Calculations on tetragonal SnNiPF [#123] with LDA yield a near-Fermi-level density of states (DOS, window half-width ≈ 0.2 eV) of 1.125 states/eV per atom, a Fermi-surface average of v_F of 2.147 10⁵ m/s, a spin polarisation in the vicinity of the Fermi level of -80.03 % and a highest spin moment of any atom of 0.690 Bohr magnetons. With PBE, we obtain for orthorhombic ScHf2Nb [#25] ((001) biaxial strain, ε = -3%) a near-Fermi-level density of states (DOS, window half-width ≈ 0.2 eV) of 1.054 states/eV per atom, a Fermi-surface average of v_F of 2.623 10⁵ m/s, an E_strain of 22.43 meV atom⁻¹ and an average of the two in-plane principal stresses (tension taken as positive) of -5.663 GPa. Calculations on hexagonal Pt2Ge [#194] with SCAN yield a near-Fermi-level density of states (DOS, window half-width ≈ 0.2 eV) of 0.354 states/eV per atom. With PBEsol, we obtain for tetragonal Ti2NiZn [#123] a near-Fermi-level density of states (DOS, window half-width ≈ 0.2 eV) of 1.218 states/eV per atom and a Fermi-surface average of v_F of 2.054 10⁵ m/s. Calculations on trigonal Si2CGe [#156] ((0001) biaxial strain, ε = +2%) with PW91 yield a near-Fermi-level density of states (DOS, window half-width ≈ 0.2 eV) of 0.112 states/eV per atom. Calculations on orthorhombic ordered TaAs0.5P0.5 [#44] with LDA yield a near-Fermi-level density of states (DOS, window half-width ≈ 0.2 eV) of 0.145 states/eV per atom. Calculations on orthorhombic SnSi3CGe3 [#38] (uniaxially strained by -2% along [010]) with PW91+SOC yield a near-Fermi-level density of states (DOS, window half-width ≈ 0.2 eV) of 0.241 states/eV per atom. Calculations on A15 Ta3Si with PBEsol yield a near-Fermi-level density of states (DOS, window half-width ≈ 0.2 eV) of 1.069 states/eV per atom. With r²SCAN, we obtain for hexagonal CaCuP [#194] (remark: doubtful: the average over energy may be far from the value at the Fermi level itself, and can even change the other way) a near-Fermi-level density of states (DOS, window half-width ≈ 0.2 eV) of 0.047 states/eV per atom. Calculations on trigonal CuFeOS [#156] with PBEsol (remark: not the ground state) yield a near-Fermi-level density of states (DOS, window half-width ≈ 0.2 eV) of 0.623 states/eV per atom, a Fermi-surface average of v_F of 1.861 10⁵ m/s, a spin polarisation in the vicinity of the Fermi level of -48.85 % and a highest spin moment of any atom of 3.647 Bohr magnetons. Calculations on hexagonal manganese monotelluride (MnTe) [#194] with LDA (remark: doubtful) yield a near-Fermi-level density of states (DOS, window half-width ≈ 0.2 eV) of 0.238 states/eV per atom. Calculations on rhombohedral ZnTiCTe [#160] with revPBE (remark: doubtful) yield a near-Fermi-level density of states (DOS, window half-width ≈ 0.2 eV) of 0.120 states/eV per atom.